| crystal | symmetry | case | theory | remark | result |
|---|---|---|---|---|---|
| W2CoIr3 | R-3m | on the lattice of Nb2CoIr3 | HSE06 hybrid DFT | - | net magnetic moment μ 0.26 μB/atom |
| PtPdAl2 | Fm-3m | - | DFT-LDA | - | average DOS within approximately ±0.2 eV of the Fermi level 0.314 states/eV per atom; mean Fermi speed 10.08 10⁵ m/s |
| digallium pentatelluride | I4/m | uniaxial strain ε = -2.4% along [001] | GGA-PBEsol | - | lowest Γ-point phonon frequency excluding acoustic modes (imaginary reported as negative) 62.99 1/cm; relative permittivity εr (electronic contribution, averaged over directions) 17.38; n∞ (orientational average) 4.168 |
| MgZrZn | P4/nmm | ε_biax = +3.6% in the (001) plane | DFT-LDA | - | average DOS within approximately ±0.2 eV of the Fermi level 0.697 states/eV per atom; direction-averaged in-plane stress σip (positive for tension) 0.820 GPa |
| copper(III) fluoride | C2/m | - | HSE06+D3(BJ) | - | net magnetic moment μ 0.50 μB/atom |
| KTlTeSe4 | Cm | - | GGA-PBEsol | - | mean atomic volume 28.6 A^3/atom |
| Li2MgZnH6 | R3 | pressure: 12 GPa | GGA-PBEsol | doubtful: two programs disagree under PBEsol | double refraction (ne − no) 0.035 |
| KCaSb | P4/nmm | - | r2SCAN meta-GGA | - | me* 0.70 mₑ |
| Cu2TlAlS4 | I-42m | - | GGA-PBEsol | - | mean atomic volume 19.8 A^3/atom |
| Ti2CoPb | F-43m | - | SevenNet-0 (machine-learned potential) | - | mean atomic volume 16.7 A^3/atom |
| LuGe2TaO8 | I-4 | - | GGA-PBEsol | doubtful: two programs disagree under PBEsol | lattice thermal conductivity parallel to c (300 K) 5.404 W/(m·K) |
| AlTlBiAsTe4 | P2/m | - | DFT-LDA | - | E_f -0.07 eV atom⁻¹ |